formula & case & functional & remark & core-level C 1s binding energy (from the vacuum level of the adsorbate-free surface, calibrated to one measured line) [eV] \\
\hline
trimethylsilylated α-cristobalite SiO2(101) (2.4 OSiMe3/nm², 2.4 OH/nm²) & C atom (in C2HF3O2; bonded to 2 O and C, and to C of the surface) of reacted CF3COOH (turned into C3H4F3O2 (with CH3 from the slab, on Si)), θ = 0.61 nm⁻² & HSE06 ΔSCF on r2SCAN+rVV10 geometries & its lab check passed, but had no case like this; one of several forms of this termination; other products may be lower & 293.76 \\